* orthorhombic InAl₃P₃As (No. 25): LDA calculated band gap 1.3 eV
* pyrite TiO₂: HSE06 calculated band gap 2.9 eV; vs observed: TiO2 (phase not stated): band gap = 3.0 eV (298 K)
* monoclinic Sr₂AgAuO₄ (No. 12), (100) in-plane biaxial strain of -0.5%: PBEsol calculated band gap 0.7 eV
* rhombohedral ScI₃ (No. 148), ε_biax = +3% in the (0001) plane, all other strains zero: r²SCAN calculated band gap 2.4 eV
* tetragonal CaAu₂In (No. 123): HSE06 calculated band gap 0.0 eV
* monoclinic SrCaS₄ (No. 13): HSE06 calculated band gap 2.7 eV
* monoclinic MgGe₂I₆ (No. 12): HISS calculated band gap 3.2 eV
* B8 BeSe: M11 calculated band gap 5.7 eV; vs observed: BeSe (F-43m): band gap = 4.2 eV
* monoclinic SrC₂: vdW-DF3-opt1 calculated band gap 2.1 eV
* Y2CuAgSe4 (Cm): DD-r²SCANH calculated band gap 2.5 eV
* rhombohedral OsAlCl₆ (No. 166), keeping the OsTlCl₆ lattice: r²SCAN+rVV10 (remark: doubtful: the gap is so narrow that the bands may be crossed or inverted) calculated band gap 0.1 eV
* trigonal InGeS₃ (No. 162): LDA calculated band gap 0.9 eV